Formula, Space group, System, Functional, Remark, Result
Y3Au2Al3, P-62m, "Pt substituting for Au, 16.7% Pt", DFT-r2SCAN, -, density of states within about 0.4 eV of the Fermi level 0.577 states/eV per atom
Sc10TaGe5, Amm2, two widely spaced dopants, LAK, -, density of states within about 0.4 eV of the Fermi level 0.682 states/eV per atom
SrLaFeSnO6, Pc, "Sb_Sn, 1 of 4 replaced", r2SCAN+rVV10, not the ground state, net spin moment of the cell 19 μB; largest spin moment on one atom 3.994 μB
RuPb2, P4/mmm, -, DFT-HSE06, -, calculated band gap 0.0 eV
GeS2, I-42d, "Cu substituting for Ge, 1 in 10", mBEEF, -, net spin moment of the cell 0.999 μB; largest spin moment on one atom 0.125 μB
HPN2, P212121, -, DFT-HSE06, -, calculated widest gap near the Fermi level 6.394 eV; calculated gap between filled and empty levels 6.394 eV
NiCu2Zn3, P-3m1, "neutral Cu-on-Zn antisite (next to 7 Cu and 1 Ni), 36-atom cell", r2SCAN+rVV10, -, density of states within about 0.4 eV of the Fermi level 0.342 states/eV per atom
In3GaSb4, Cm, -, DFT-r2SCAN, -, lattice constant a 7.906 Å; lattice constant b 4.567 Å; lattice constant c 29.96 Å
YCuC, P42/mmc, -, DFT-PBEsol, -, volume 15 Å³/atom
Sc2PAs, P63/mmc, "(11-20) surface, 7.5 Å film", DFT-r2SCAN, -, calculated smallest direct gap 0.569 eV
Sc2SeS, P63/mmc, "(11-20) surface, 9.2 Å film", DFT-r2SCAN, -, mean distance to the nearest neighbour 2.525 Å; distance between the film's outermost nuclei 7.790 Å; shortest distance between two atoms 2.434 Å
Al5GaN5P, R3, -, PET-OMat-S+D3(BJ) (machine-learned potential), -, volume 12 Å³/atom